Simulation summary

kappa-aluminum oxide was studied in r2SCAN, where its highest polar longitudinal optical phonon frequency equals 952 cm-1.

Suzuki phase Li6MgBr8 was studied in r2SCAN, where its highest polar longitudinal optical phonon frequency equals 342 cm-1.

Within r2SCAN+U and HSE06, MgSc2MoO6 in P1 is found to have a highest polar longitudinal optical phonon frequency of 758 cm-1.

Within r2SCAN, Li5NbO5 in C2/c, No. 15 is found to have a highest polar longitudinal optical phonon frequency of 845 cm-1.

Within r2SCAN, tetragonal silver thiogallate is found to have a highest polar longitudinal optical phonon frequency of 389 cm-1.

Within r2SCAN and r2SCAN+rVV10, Bi2Se2S in R-3m, No. 166 is found to have a highest polar longitudinal optical phonon frequency of 249 cm-1.

stannic oxide in Pbcn, No. 60 was studied in r2SCAN, where its highest polar longitudinal optical phonon frequency equals 745 cm-1.

Within r2SCAN, NaNdTiO4 in P4/nmm is found to have a highest polar longitudinal optical phonon frequency of 913 cm-1.

cadmium pyroborate in P-1, No. 2 was studied in r2SCAN, where its highest polar longitudinal optical phonon frequency equals 1492 cm-1.

Within r2SCAN, barium nitride hydride in R-3m, No. 166 is found to have a highest polar longitudinal optical phonon frequency of 800 cm-1.

cubic antiperovskite Sr3BiN was studied in r2SCAN and r2SCAN+rVV10, where its highest polar longitudinal optical phonon frequency equals 345 cm-1.

NaBe4SbO7 in P63mc, No. 186 was studied in r2SCAN, where its highest polar longitudinal optical phonon frequency equals 1005 cm-1.